Sr_Al in the Mo(110)/a-Al2O3/Mo(110) stack with 6.2 excess O per nm² (2.4 Å from the electrode's outer plane at interface 1, at a site bonded to 5 O, 8.9×10¹³ per cm²) was studied in LAK (remark: one site in one model; only its sign was checked against measurements), where its shift of the electron barrier (positive if the effective work function rises) equals 0.33 eV.
Within r2SCAN+rVV10, the etch step (*Si)2(*SiH)Si• + PF5(g) → (*Si)2(*SiH)SiF + PF4(g) (the dangling bond taking F from PF5) on hydrogen-passivated Si(100)-2×1 surface with one hydrogen atom on each dimer atom (1.18 nm² surface cell) (remark: not checked against measurements) is found to have an adsorption energy before reaction (negative if bound) of -0.38 eV.
A Nb substitutional on Zr complexed with a Ge substitutional on Zr in monoclinic ZrO2 [P2_1/c, monoclinic] (lowest-energy configuration for each charge state) was studied in DD-r2SCAN (remark: not checked against measurements), where its lowest principal value of the elastic dipole (positive if it expands the crystal) (charge -1, Fermi level at the valence band top) equals 1.2 eV, its middle principal value of the elastic dipole (positive if it expands the crystal) (charge -1, Fermi level at the valence band top) equals 6.8 eV and its highest principal value of the elastic dipole (positive if it expands the crystal) (charge -1, Fermi level at the valence band top) equals 7.9 eV.
Within TASK on r2SCAN geometries, GaSb (space group F-43m) doped with 5.5×10²⁰ cm⁻³ P occupying 3.12% of the Sb sublattice (periodic dopant array, charge state q = 0, cell fixed to the undoped r2SCAN+rVV10 lattice, no SOC) (remark: not checked against measurements) is found to have a number of free carriers per dopant in the host's bands of 0.00.
Within DFT-r2SCAN, a Ga atom (bonded to 4 O; 3.45 Å from the defect) at an O vacancy with one H 2.1 Å away (charge -1; as H on metal; the missing O was bonded to 2 In and 1 Ga; the metals nearest to the vacant site are Ga at 1.5 Å, In at 1.7 Å, In at 2.3 Å, Ga at 3.8 Å and In at 3.9 Å) in amorphous In-Ga-Zn oxide (In:Ga:Zn = 2:1:1) (remark: such values missed their lab check; a learned potential made the glass; metals trap two of the electrons, and in HSE06 such forms are almost never as stable as charge +1) is found to have a quadrupole coupling C_Q of ⁷¹Ga of 19.9 MHz and a field-gradient asymmetry η of 0.88.
polar orthorhombic (Pca21) ZrO2 with Tb on 18.8% of the cation sites and compensating vacancies on 4.69% of the O sites (stress-free, one quasi-random Zr26Tb6O61 cell) was studied in r2SCAN+rVV10 (remark: the polar phase is strongly distorted; a more distorted form of the stress-free polar phase is lower), where its volume per cation site equals 34.87 Å³ and its mean polar displacement of the anions from their fluorite sites equals 0.184 Å.
Within r2SCAN-D4/SMD//B3LYP-D4, the breaking of the Si-O bond in a cluster model of SiGe, SiH2(GeH3)-OH, on reaction with HF in the aqueous phase (explicit solvation by 3 further H2O, 1 mol dm⁻³ etchant, by an associative mechanism) (remark: this method missed its lab check) is found to have a Gibbs energy of the reactant complex relative to the separated reactants (25 °C) of 18.0 kJ/mol, a Gibbs energy of the first intermediate relative to the separated reactants (adduct, 25 °C) of 50.0 kJ/mol, a Gibbs energy of the second intermediate relative to the separated reactants (adduct, 25 °C) of 13.3 kJ/mol and a Gibbs energy of the product complex relative to the separated reactants (25 °C) of 14.0 kJ/mol.
Within DFT (LDA), the zinc-blende phase of AlN in which magnesium substitution for 18.8% of the cations is compensated by vacancies on 6.25% of the nitrogen sublattice (cell and ions relaxed to zero stress, single Al39Mg9N45 SQS cell) (remark: not checked against measurements) is found to have a lattice constant a of 4.426 Å.
the aqueous cleavage of the Si-N bond of Si(NH2)2(OH)-N(SiH3)2 (a cluster model of silicon nitride) by HF with HCl (3 further explicit waters, etchant at 1 mol/L, its parts already together, associative path) was studied in ωB97M-V/C-PCM//B3LYP-D4 (remark: this method missed its lab check; the change with temperature is unreliable; probably overstates the barrier, as another protonated group would leave first; ωB97M-V's Si-N barriers are far below those from measured etch rates), where its log10 of the Eyring rate per bond in s⁻¹ (80 °C, 1 mol/L of preassociated etchant) equals 3.6.
the reaction Hf(NH2)Br3* → HfBr3* + NH2* on Hf/N-terminated HfN(100) was studied in harmonic transition-state theory on r2SCAN+rVV10//rev-vdW-DF2 (remark: the same calculation in rev-vdW-DF2 missed its lab check on barriers), where its log10 of the forward rate constant in s⁻¹ (200 °C) equals -3.6, its log10 of the forward rate constant in s⁻¹ (300 °C) equals -0.7, its log10 of the forward rate constant in s⁻¹ (400 °C) equals 1.3 and its log10 of the backward rate constant in s⁻¹ (300 °C, per site at unit coverages) equals 10.1.
Within LAK on r2SCAN geometries, a Ga atom (with a share of the trapped electrons; neighbours O at 1.85, 1.88 and 1.90 Å; nearest metal Ga at 2.45 Å; 1.61 Å from the defect) at an O vacancy (charge 0; the missing O was bonded to 2 Ga and 1 Zn; nearest metals Ga at 1.6 Å, Ga at 1.6 Å, Zn at 2.3 Å, Ga at 2.9 Å and Ga at 3.2 Å) in amorphous Ga-Zn oxide (Ga:Zn = 5:1) (remark: such values missed their lab check; a learned potential made the glass) is found to have a quadrupole coupling C_Q of ⁷¹Ga of -21.1 MHz and a field-gradient asymmetry η of 0.56.
Within DFT-r2SCAN, a Ga substitutional on Si complexed with C on the Si site in 4H-SiC (lowest-energy configuration for each charge state) (remark: not checked against measurements) is found to have a relaxation volume (charge 0) of -5.7 Å³, a slope of the formation energy with tensile biaxial strain in the (001) plane (charge 0) of 181 meV/%, a slope of the formation energy with tensile strain under uniaxial stress along [100] (charge 0, minimum over orientations) of 26 meV/% and a slope of the formation energy with tensile strain under uniaxial stress along [100] (charge 0, maximum over orientations) of 96 meV/%.